- N at an interstitial site in the Σ9(114)[1-10] symmetric tilt grain boundary of bcc Mo, one N atom per 0.21 nm² of boundary, pulled along its normal at 0 K with the lateral lattice held, 36-site bicrystal 4.5 Å across at its narrowest with boundaries 14 Å apart, strain counted from the clean bicrystal's length: r2SCAN (remark: not fully relaxed) max. cavity radius r_max (to nearest nucleus, ε = 15%) 2.9 Å, largest lateral slip between neighbouring atoms (at 15% strain) 1.1 Å